Calculated properties

Q: What does HSE06 give for the La2CrAl3(10-10) surface in P6_3/mmc (thickness t = 14.8 Å)?
A: The net magnetic moment is 0.6 μB/atom.

Q: What does mBEEF give for the HfZrVN3(0 1 0) surface in Imm2 (thickness t = 8.9 Å)?
A: The net magnetic moment is 0.4 μB/atom.

Q: What does LDA give for the MnCoGe(10-10) surface in P6_3/mmc (thickness t = 10.4 Å)?
A: The net magnetic moment is 1.0 μB/atom.

Q: What does PBEsol give for Mn3Ir2Se8 in C2/m (remark: not the ground state)?
A: The net magnetic moment is 0.8 μB/atom.

Q: What does PBEsol give for the Ni4Zn(1 1 0) surface in I4/m (thickness t = 11.7 Å)?
A: The net magnetic moment is 0.3 μB/atom.

Q: What does PBEsol give for the Ir2CoZn(1 0 0) surface in I-4m2 (thickness t = 3.7 Å)?
A: The net magnetic moment is 0.2 μB/atom.

Q: What does r2SCAN+rVV10 give for the KLiMnCl6(11-20) surface in P312 (thickness t = 9.3 Å)?
A: The net magnetic moment is 0.3 μB/atom.

Task: estimate the r2SCAN+D3(BJ)-ATM result for the FrVTe2(0 0 1) surface in C2/c (thickness t = 11.3 Å).
Answer: net magnetic moment 0.5 μB/atom

Task: estimate the r²SCAN result for the VCr2Mn(1 1 0) surface in F-43m (thickness t = 8.0 Å) (remark: doubtful: the run may have ended in a false, metastable or unconverged electronic or spin state).
Answer: net magnetic moment 1.1 μB/atom

Task: estimate the r²SCAN result for the Fe7Ir(1 0 0) surface in I4/mmm (thickness t = 10.1 Å).
Answer: net magnetic moment 2.6 μB/atom

Task: estimate the HISS result for the MnPdS2(10-10) surface in R-3m (thickness t = 3.6 Å).
Answer: net magnetic moment 0.8 μB/atom

Q: What does r²SCAN give for the (001) surface of Pt2Ni in I4/mmm (11.0 Å film)?
A: The net magnetic moment is 0.6 μB/atom.